Computed values

Task: estimate the r²SCAN result for dissolved Sn in TiC (space group Fm-3m) (rich limits set by the pure elements or spontaneous vacancies, ignoring other compounds) (remark: not checked against measurements).
Answer: Ti-rich equilibrium activation enthalpy of interstitial diffusion, with its most stable site as the zero of energy 8.93 eV and C-rich equilibrium activation enthalpy of interstitial diffusion, with its most stable site as the zero of energy 9.73 eV

Task: estimate the PBEsol result for the band of the antisymmetric Si-C stretch of CH3 bonded to Si (2 modes per cell) at the reacting site after the step C-H* + SiMe3(NMe2) → C-SiMe3* + HNMe2 on hydrogen-terminated diamond (111) surface with one H on each surface C (simulation cell of 0.9 nm²) (remark: the product may have lower forms).
Answer: mean bond distance of the stretching bonds 1.902 Å

Task: estimate the ωB97M-V/C-PCM//B3LYP-D4 result for the aqueous cleavage of the Si-N bond of Si(OH)F2-NHSiH3 (a cluster model of silicon nitride) by HF with H3PO4 (3 further explicit waters, etchant at 1 mol/L, its parts already together, associative path) (remark: this method missed its lab check; no saddle was found, so a constrained structure stands in for it).
Answer: Gibbs free energy change from the isolated reactants to transition state 3 (silicon–nitrogen bond scission) at 25 °C -0.9 kJ/mol

Task: estimate the harmonic transition-state theory on RPBE//rev-vdW-DF2 result for the reaction Pt(MeCp)(CH3)3* → Pt(cyclo[C(CH2)CHCHCHCH])(CH3)3* + H* on Pt(111) (remark: an adsorbate's ring lies on the surface, and has nearly left its metal).
Answer: log10 of the reverse rate constant in s⁻¹ at 300 °C, per site at unit coverages 5.1

Q: What does PBEsol give for a 2-atom Ru cluster on bare C54-TiSi₂(001) (lowest energy found, reactions with the surface allowed) (remark: the same calculation in r2SCAN+rVV10 missed its lab check; may include a change of the surface itself; it reacts with the surface, and a lower structure may well be missing; the thin slab distorts; the surface is metastable, as it has a lower form)?
A: The binding energy per atom relative to isolated adatoms (positive = bound) is 0.46 eV.

Task: estimate the HSE06+D3(BJ)//r2SCAN+rVV10 result for a 2-atom Re cluster on Si(111), with one CH3 on each top Si atom (unreacted with the surface) (remark: the same calculation in r2SCAN+rVV10 missed its lab check; rests on an intact structure that is metastable against reacting with the surface).
Answer: ΔE(upright or heaped − flat-lying) -0.12 eV

Task: estimate the transition-state theory on HSE06//r2SCAN+rVV10 with r2SCAN+rVV10's prefactor result for a single Ge adatom on bare GaAs(110) (remark: the same calculation in r2SCAN+rVV10 missed its lab check on barriers).
Answer: per-path rate constant for hopping in the direction with the second-lowest barrier at 25 °C 4.2e-05 s⁻¹, per-path rate constant for hopping in the direction with the second-lowest barrier at 100 °C 0.095 s⁻¹, per-path rate constant for hopping in the direction with the second-lowest barrier at 250 °C 630 s⁻¹ and per-path rate constant for hopping in the direction with the second-lowest barrier at 400 °C 83000 s⁻¹

Task: estimate the harmonic transition-state theory on optB88-vdW//rev-vdW-DF2 result for the reaction CH3CH(CH3)OH* → CH3C(CH3)OH* + H* on Rh(111) precovered with 1.3 hfac per nm² (1.57 nm² cell, hfac: hexafluoroacetylacetonate) (remark: the same calculation in rev-vdW-DF2 missed its lab check on clean surfaces' barriers; any barrier to entering the layer is left out; may be too fast, as any rise to the separated fragments isn't counted).
Answer: log10(sr) at 300 °C, with sr the reactive sticking coefficient without blocking by the layer -0.3